DFT results

ωB97X-D3(BJ) predicts that the gas-phase abstraction Ru(CH3)Cp(CO)2 + NH2 → Ru(CH2)Cp(CO)2 + NH3 has a Hirshfeld charge q(Ru) in the first product of 0.33 e, a length of the new nitrogen–hydrogen bond in the second reaction product of 1.01 Å, a N–H Mayer bond order in the second product (new bond) of 1.00 and a Hirshfeld (stockholder) charge on the second product's N atom of -0.33 e.
ωB97X-D3(BJ) predicts that gas-phase abstraction from RuOF₄ by GeH₃ to form RuOF₃ and GeH₃F has a Hirshfeld charge q(Ru) in the first product of 0.94 e, a length of the new germanium–fluorine bond in the second reaction product of 1.75 Å, a Ge–F Mayer bond order in the second product (new bond) of 0.92 and a Hirshfeld (stockholder) charge on the second product's Ge atom of 0.41 e.
ωB97X-D3(BJ) predicts that the gas-phase abstraction Ru(C6H6)(chd) + F → Ru(cyclo[CH2CHCHCHCHCH])(C6H6) + HF (chd: 1,3-cyclohexadiene) has a Hirshfeld charge q(Ru) in the first product of 0.29 e, a length of the new fluorine–hydrogen bond in the second reaction product of 0.93 Å, a F–H Mayer bond order in the second product (new bond) of 0.97 and a Hirshfeld (stockholder) charge on the second product's F atom of -0.22 e.